| Compound | Case | Method | Remark | Result |
|---|---|---|---|---|
| clean AlN(101̄0) | surface N atom (bonded to 3 Al, and to Mo of the adsorbate; level with the adsorbate-free surface's top heavy atom) beside reacted MoF6 (split into F4Mo (on Al and N) and 2 × F (on Al)), coverage 1.08 per nm² | PBEsol ΔSCF on r²SCAN+rVV10 geometries | its lab check passed, but had no case like this; other products may be lower; less sure, as electrons probably drifted into a level that the hole pulls down | N 1s binding energy (referenced to the vacuum level of the adsorbate-free surface, calibrated to one measured line) 402.28 eV; XPS chemical shift of N 1s from the substrate component 0.93 eV |
| clean amorphous InGaZnO₄ surface | N atom (in C4H12HfN2; bonded to 2 C and Hf, and to Zn of the surface) of the adsorbed product of the step Hf(NMe2)3* → Hf(NMe2)2* + NMe2* (earlier: Hf(NMe2)4 dissociates at its bond to NMe2), coverage 0.86 per nm² | PBEsol ΔSCF on r²SCAN+rVV10 geometries | its lab check passed, but had no case like this; one small patch, and a learned potential made the glass; the product may have lower forms | N 1s binding energy (referenced to the vacuum level of the adsorbate-free surface, calibrated to one measured line) 404.18 eV |
| bare Si0.5Ge0.5(100), with buckled dimers (p(2×2)) | N atom (bonded to 2 C and Hf, and to Si of the surface) of intact adsorbed HfCp(NMe2)3, coverage 0.82 per nm² | r²SCAN ΔSCF on r²SCAN+rVV10 geometries | its lab check passed, but had no case like this; one random arrangement of the alloy; partly dissociated, with a bond stretched by over 18%; at best metastable, as a reacted form is lower | N 1s binding energy (referenced to the vacuum level of the adsorbate-free surface, calibrated to one measured line) 404.05 eV |
| amorphous HfO₂ bearing 6.7 OH groups per square nanometer | N atom (in C7H12HfNO; bonded to 2 C and Hf) of the adsorbed product of the step O-Hf(C5H5)(NMe2)2* + H2O → O-Hf(C5H5)(NMe2)(OH)* + HNMe2 (earlier: HfCp(NMe2)3 binds at O-H and loses NMe2 as HNMe2), coverage 0.84 per nm² | r²SCAN ΔSCF on r²SCAN+rVV10 geometries | its lab check passed, but had no case like this; one small patch, and a learned potential made the glass; the product may have lower forms | N 1s binding energy (referenced to the vacuum level of the adsorbate-free surface, calibrated to one measured line) 401.99 eV |
| a-SiO₂ with CH₃ bonded to surface Si at 4.1 groups/nm² | N atom (bonded to O and Si of the surface) of adsorbed atomic N, coverage 0.69 per nm² | PBEsol ΔSCF on r²SCAN+rVV10 geometries | its lab check passed, but had no case like this; one small patch, and a learned potential made the glass; at best metastable, as a reacted form is lower; a bond of the surface opens; less sure, as electrons probably drifted into a level that the hole pulls down; about the mean of a spin-split line | N 1s binding energy (referenced to the vacuum level of the adsorbate-free surface, calibrated to one measured line) 404.34 eV |
| pristine Cu(111) | N atom (bonded to 2 C and Sb, and to Cu of the surface; one of 2 alike) of intact adsorbed Sb(NMe2)3, coverage 1.14 per nm² | r²SCAN ΔSCF on r²SCAN+rVV10 geometries | its lab check passed, but had no case like this | N 1s core-level binding energy (CLBE, Fermi-level reference, aligned to one measured peak) 397.42 eV |
| (0001) surface of β-Si₃N₄ with NH₂ and NH coverages of 6.0 and 6.0 nm⁻² | surface N atom (bonded to H and Si, and to Zr of the adsorbate; accepting an H bond from N; 0.1 Å above the adsorbate-free surface's top heavy atom) beside the adsorbed product of the step N-Zr(NEtMe)3* + NH3 → N-Zr(NH2)(NEtMe)2* + HNEtMe (earlier: Zr(NEtMe)4 binds at N-H and loses NEtMe as HNEtMe), coverage 0.67 per nm² | PBEsol ΔSCF on r²SCAN+rVV10 geometries | its lab check passed, but had no case like this; the product may have lower forms | N 1s binding energy (referenced to the vacuum level of the adsorbate-free surface, calibrated to one measured line) 400.31 eV; XPS chemical shift of N 1s from the substrate component -0.24 eV |
| TiN(001)/m-ZrO₂(010)/TiN(001) stack with 5.5 extra O atoms per nm² | N atom (bonded to 5 Ti at 2.05 to 2.12 Å; 2.2 Å from the defect's centre; 4.3 Å into the electrode from the electrode's other outer plane) at a Ti vacancy (4.3 Å into the electrode from the electrode's outer plane) in a stack | r²SCAN ΔSCF | atoms' shifts narrowly missed their lab check; one small model of the interface | N 1s XPS peak position in binding energy (EF = 0, calibrated to one measured peak) 396.60 eV; N 1s core-level shift (CLS) referenced to the mean binding energy within the electrode in the absence of the defect -0.58 eV |
| bare Si(100), with buckled dimers (p(2×2)) | N atom (bonded to C and Ta) of intact adsorbed Ta(NtBu)(NEt2)3, coverage 0.42 per nm² | HSE06 ΔSCF on r²SCAN+rVV10 geometries | its lab check passed, but had no case like this; at best metastable, as a reacted form is lower | N 1s binding energy (referenced to the vacuum level of the adsorbate-free surface, calibrated to one measured line) 402.37 eV |
| nitrided SiO₂ layer on the basal faces of 4H-SiC | N atom (bonded to 1 H at 1.02 Å and 3 Si at 1.87 to 1.94 Å; bonded to the added H; 1.0 Å into the 4H-SiC from the interface at the C face (000-1) of 4H-SiC) at interstitial H (charge +1; at the interface at the C face (000-1) of 4H-SiC) in a stack | HSE06 ΔSCF | atoms' shifts narrowly missed their lab check; one small model of the interface | N 1s core-electron binding energy (CEBE) from the 4H-SiC VBM, with one-line calibration to experiment 398.77 eV |
| amorphous Al2O3 with 7.2 OH per nm² | N atom (bonded to C and Ta; accepting an H bond from O) of intact adsorbed Ta(NtBu)(NEt2)3, coverage 0.45 per nm² | HSE06 ΔSCF on r²SCAN+rVV10 geometries | its lab check passed, but had no case like this; one small patch, and a learned potential made the glass; the surface is metastable, as it has a lower form; at best metastable, as a reacted form is lower | N 1s binding energy (referenced to the vacuum level of the adsorbate-free surface, calibrated to one measured line) 401.09 eV |
| (111)-oriented TiN with one NH on every N site of the next growth layer | surface N atom (bonded to 3 Ti, and to Ti of the adsorbate; 0.1 Å above the adsorbate-free surface's top heavy atom) beside the adsorbed product of the step N-TiCl3* + H → N-TiCl2* + HCl (earlier: TiCl4 binds at N-H and loses Cl as HCl), coverage 1.08 per nm² | r²SCAN ΔSCF on r²SCAN+rVV10 geometries | its lab check passed, but had no case like this; an idealized termination; the product may have lower forms | N 1s core-level binding energy (CLBE, Fermi-level reference, aligned to one measured peak) 396.36 eV; XPS chemical shift of N 1s from the substrate component -0.86 eV; initial-state contribution to the N 1s core-level shift relative to the substrate peak -0.88 eV; N 1s final-state shift vs. the substrate line 0.02 eV |
| Ge(100)-(2×1) with the dangling bond of every dimer atom saturated by one H | N atom (in C6H18N3Ti; bonded to 2 C and Ti; one of 3 alike) of the adsorbed product of the step Ge-H* + Ti(NMe2)4 → Ge-Ti(NMe2)3* + HNMe2, coverage 0.78 per nm² | HSE06 ΔSCF on r²SCAN+rVV10 geometries | its lab check passed, but had no case like this; the product may have lower forms | N 1s binding energy (referenced to the vacuum level of the adsorbate-free surface, calibrated to one measured line) 402.92 eV |
| ZrO₂(1̄11) (monoclinic, clean surface) | N atom (bonded to 2 C and Ti; one of 2 alike) of intact adsorbed Ti(NMe2)4, coverage 0.75 per nm² | r²SCAN ΔSCF on r²SCAN+rVV10 geometries | its lab check passed, but had no case like this | N 1s binding energy (referenced to the vacuum level of the adsorbate-free surface, calibrated to one measured line) 402.45 eV |
| amorphous HfO₂ layer between (001)-oriented TiN electrodes with an additional 5.2 oxygen atoms per square nanometre | N atom (bonded to 5 Ti at 2.06 to 2.10 Å; 3.0 Å from the defect's centre; 4.3 Å into the electrode from the electrode's other outer plane) at an N vacancy (4.3 Å into the electrode from the electrode's outer plane) in a stack | LAK ΔSCF on r²SCAN geometries | atoms' shifts narrowly missed their lab check; one small model of the interface; the stack has a lower, rebuilt form; includes a wider rearrangement of the stack | N 1s XPS peak position in binding energy (EF = 0, calibrated to one measured peak) 396.58 eV; N 1s core-level shift (CLS) referenced to the mean binding energy within the electrode in the absence of the defect -0.66 eV |
| W(110)-(2×1) with 0.5 ML of O in threefold hollow sites | N atom (in C6H18N3Ti; bonded to 2 C and Ti, and to W of the surface) of the adsorbed product of the step Ti(NMe2)4 → Ti(NMe2)3* + NMe2*, coverage 0.88 per nm² | PBEsol ΔSCF on r²SCAN+rVV10 geometries | its lab check passed, but had no case like this; the product may have lower forms | N 1s core-level binding energy (CLBE, Fermi-level reference, aligned to one measured peak) 398.44 eV |
| clean GaN(101̄0) | surface N atom (bonded to 3 Ga, and to Al of the adsorbate; level with the adsorbate-free surface's top heavy atom) beside reacted AlMe2(OiPr) (split into C4H10AlO (on Ga and N) and CH3 (on Ga)), coverage 1.01 per nm² | r²SCAN ΔSCF on r²SCAN+rVV10 geometries | its lab check passed, but had no case like this; other products may be lower | N 1s binding energy (referenced to the vacuum level of the adsorbate-free surface, calibrated to one measured line) 401.52 eV; XPS chemical shift of N 1s from the substrate component -0.27 eV; initial-state contribution to the N 1s core-level shift relative to the substrate peak -0.50 eV; N 1s final-state shift vs. the substrate line 0.23 eV |
| (010)-oriented β-Ga₂O₃ with a hydroxylated surface (terminal OH: 5.8 × 10¹⁴ cm⁻², bridging OH: 5.8 × 10¹⁴ cm⁻²) | N atom (in C4H13N2OSn; bonded to 2 C and Sn) of the adsorbed product of the step O-Sn(NMe2)3* + H2O → O-Sn(NMe2)2(OH)* + HNMe2 (earlier: Sn(NMe2)4 binds at O-H and loses NMe2 as HNMe2), coverage 0.73 per nm² | r²SCAN ΔSCF on r²SCAN+rVV10 geometries | its lab check passed, but had no case like this; the product may have lower forms | N 1s binding energy (referenced to the vacuum level of the adsorbate-free surface, calibrated to one measured line) 403.10 eV |
| hydroxylated wurtzite ZnO(10-10), with 3.0 terminal OH, 3.0 bridging OH and 3.0 H2O per nm² | N atom (in C9H24HfN3; bonded to 2 C and Hf; one of 3 alike) of the adsorbed product of the step O-H* + Hf(NEtMe)4 → O-Hf(NEtMe)3* + HNEtMe, coverage 0.75 per nm² | PBEsol ΔSCF on r²SCAN+rVV10 geometries | its lab check passed, but had no case like this; the product may have lower forms | N 1s binding energy (referenced to the vacuum level of the adsorbate-free surface, calibrated to one measured line) 401.90 eV |